DFT results

DFT (PBEsol) gives the band of the Ge-Si stretch of SiH bonded to two Cl and Ge (mixed with the skeletal bend at SiH bonded to two Cl and Ge; one mode per cell) at the reacting site after the step SiH2Cl2(g) → SiHCl2* + H* (at neighbouring atoms of two dimers in one row (bare Ge and bare Ge)) on bare silicon (001) surface with a 2×1 reconstruction (2.4 nm² cell) (remark: not checked against measurements; the product may have lower forms) an infrared intensity I⊥ (per cell, field perpendicular to the surface plane) of 0.2 km/mol.